Calculated properties

Compound	Space group	Functional	Result
orthorhombic intermetallic ScPdGa₂	Cmcm, orthorhombic	DFT-r2SCAN	absolute value of eQV_zz/h at the palladium nucleus 66.5 MHz; highest Pd NQR frequency 19.2 MHz; electric field gradient (EFG) Vzz at gallium nuclei 3.51 ×10²¹ V/m²; quadrupole asymmetry parameter for gallium 0.08; absolute value of eQV_zz/h at the gallium nucleus 14.5 MHz; highest Ga NQR frequency 7.27 MHz
Sr2ZnMoN4	Pmmn	DFT-r2SCAN	calculated smallest direct band-gap energy Eg,dir 1.72 eV
face-centered cubic lanthanum	-	DFT-r2SCAN	ε1 at 633 nm -12; ε2 at 633 nm 22
monoclinic strontium germanate (SrGeO₃)	P2₁/c, monoclinic	DFT-r2SCAN	electron effective mass for density of states calculations 0.43 m0; effective density of states in the conduction band at 300 K 7.2e+18 cm^-3; energy separation to the next conduction band 1.62 eV; hole effective mass 9.3 m0; hole density-of-states effective mass 11 m0; VB effective density of states at 300 K 9.5e+20 cm^-3